near-interfacial V_O defect with one H atom added, a-HfO₂ on a-In₃GaZn₂O₈ (1.2 Å into the a-In₃GaZn₂O₈ from interface 1) was studied in HSE06 hybrid DFT (remark: one site in one model; the glass itself may hold the carrier; the passivant doesn't stay bonded at the defect; this method missed its lab check), where its +2/+1 CTL referenced to the VBM of amorphous In₃GaZn₂O₈ equals 1.38 eV. Within HSE06 hybrid DFT, an O vacancy with added NH near the a-Al₂O₃/a-In₃GaZn₂O₈ interface (0.4 Å into the a-In₃GaZn₂O₈ from interface 1) (remark: one site in one model; a metastable level; the glass itself may hold the carrier; this method missed its lab check) is found to have a +2/+1 CTL referenced to the VBM of amorphous In₃GaZn₂O₈ of 2.05 eV and a +1/0 CTL referenced to the VBM of amorphous In₃GaZn₂O₈ of 0.87 eV.